MACE-MPA-0 (machine-learned potential) run on TaVP2 (Imm2), (100) face, t_film = 9.6 Å finished: surface formation energy = 2.31 J m⁻²
SevenNet-0 (machine-learned potential) run on rock-salt YSb (Fm-3m), (001) surface, 15.3 Å film finished: surface formation energy = 0.53 J m⁻²
WC run on ordered In0.2Ga0.8As (Imm2), (100) face, t_film = 6.2 Å (remark: doubtful: it includes the strain energy of another functional's geometry) finished: surface formation energy = 0.68 J m⁻²
revPBE run on HfTi2N2O (I4mm), (110) face, t_film = 4.3 Å (remark: doubtful: it includes the strain energy of another functional's geometry) finished: surface formation energy = 0.92 J m⁻²
DFT (r2SCAN) run on ZrVN2 (R-3m), (10-10) face, t_film = 5.4 Å finished: surface formation energy = 2.15 J m⁻²
SevenNet-l3i5 (machine-learned potential) run on Zn2CdO3 (Cmc21), (100) surface, 15.4 Å film finished: surface formation energy = 0.84 J m⁻²
PET-OMAD-S (machine-learned potential) run on CsCl-type ruthenium aluminide, (110) face, t_film = 4.2 Å finished: surface formation energy = 2.45 J m⁻²
SevenNet-l3i5 (machine-learned potential) run on PtCoOSe (R3m), (11-20) face, t_film = 7.9 Å finished: surface formation energy = 0.17 J m⁻²
DFT (PBE) run on Ga3P2As (P3m1), (11-20) face, t_film = 5.8 Å (remark: doubtful: it includes the strain energy of another functional's geometry) finished: surface formation energy = 0.68 J m⁻²
MACE-MPA-0 (machine-learned potential) run on LiScO2 (lithium scandate) (P41212), (001) face, t_film = 6.6 Å finished: surface formation energy = 1.18 J m⁻²
DFT (PBEsol) run on ordered Zr0.5Ti0.5C (Pmmn), (010) face, t_film = 9.6 Å finished: surface formation energy = 2.52 J m⁻²
DFT-LDA run on Pb4S3Se (R-3m), (10-10) surface, 6.1 Å film finished: surface formation energy = 0.57 J m⁻²
SevenNet-l3i5 (machine-learned potential) run on MnVO4 (Cmmm), (100) face, t_film = 12.7 Å finished: surface formation energy = 0.86 J m⁻²
LDA (VWN) run on gamma-titanium aluminide, (110) face, t_film = 6.0 Å (remark: doubtful: it includes the strain energy of another functional's geometry) finished: surface formation energy = 1.98 J m⁻²
DFT (PBEsol) run on MgHg3ZnTe5 (Imm2), (100) face, t_film = 4.5 Å finished: surface formation energy = 0.20 J m⁻²
SCAN run on Al2NP (P3m1), (11-20) surface, 7.0 Å film (remark: doubtful: it includes the strain energy of another functional's geometry) finished: surface formation energy = 0.49 J m⁻²
DFT (PBEsol) run on rock-salt yttrium mononitride (Fm-3m), (001) face, t_film = 9.7 Å finished: surface formation energy = 1.13 J m⁻²
PBE+D3(BJ) run on alpha-gallium(III) oxide, (0001) face, t_film = 9.0 Å (remark: doubtful: it includes the strain energy of another functional's geometry) finished: surface formation energy = 1.39 J m⁻²
MACE-MPA-0 (machine-learned potential) run on ordered Cd0.5Zn0.5Te (R3m), (11-20) face, t_film = 9.0 Å finished: surface formation energy = 0.15 J m⁻²
RPBE run on TiSiC2 (P3m1), (11-20) face, t_film = 6.5 Å (remark: doubtful: it includes the strain energy of another functional's geometry) finished: surface formation energy = 1.68 J m⁻²
DFT (PBEsol) run on CdMgSTe (P3m1), (11-20) surface, 8.6 Å film finished: surface formation energy = 0.27 J m⁻²
PET-MAD-S 1.6 (machine-learned potential) run on Y2Cl3 (yttrium sesquichloride) (C2/m), (010) face, t_film = 7.7 Å finished: surface formation energy = 0.64 J m⁻²
PET-OMat-S (machine-learned potential) run on MnFe2Co2 (C2/m), (001) surface, 13.6 Å film finished: surface formation energy = 2.74 J m⁻²
DFT (PBEsol) run on ordered W0.5Mo0.5Si2 (Cmmm), (010) face, t_film = 7.9 Å (remark: doubtful: it includes the strain energy of another functional's geometry) finished: surface formation energy = 2.72 J m⁻²
DFT (PBEsol) run on fluorite-type cobalt disilicide (Fm-3m), (111) face, t_film = 9.2 Å finished: surface formation energy = 1.78 J m⁻²
DFT (PBE) run on β-Sn3N4 (P63/m), (0001) surface, 3.5 Å film finished: surface formation energy = 0.78 J m⁻²
DFT (PBE) run on Y2HfGeO7 (Cm), (010) face, t_film = 4.6 Å (remark: doubtful: it includes the strain energy of another functional's geometry) finished: surface formation energy = 1.26 J m⁻²
DFT (r2SCAN) run on fcc platinum, (001) face, t_film = 5.9 Å finished: surface formation energy = 2.08 J m⁻² [expt.: Pt (Fm-3m): mean surface energy 2.28 J/m² (at the melting point)]
vdW-DF-cx run on ordered In0.5Ga0.5Bi (P-4m2), (001) face, t_film = 14.3 Å (remark: doubtful: it includes the strain energy of another functional's geometry) finished: surface formation energy = 0.44 J m⁻²
PET-OMat-S (machine-learned potential) run on LiZnPS4 (lithium zinc thiophosphate) (I-4), (100) face, t_film = 14.3 Å finished: surface formation energy = 0.24 J m⁻²
PET-OMat-S (machine-learned potential) run on Au (gold) (Fm-3m), (111) face, t_film = 14.1 Å finished: surface formation energy = 0.62 J m⁻² [expt.: Au (Fm-3m): mean surface energy 1.35 J/m²]
DFT (PBEsol) run on ZrO2 (P42/nmc), (100) surface, 7.1 Å film (remark: doubtful: it includes the strain energy of another functional's geometry) finished: surface formation energy = 1.23 J m⁻² [expt.: ZrO2 (tetragonal, P42/nmc): mean surface energy 0.9 J/m² (powder, nanostructure, surface enthalpy, nanocrystalline, area from XRD crystallite size, oxide melt solution calorimetry)]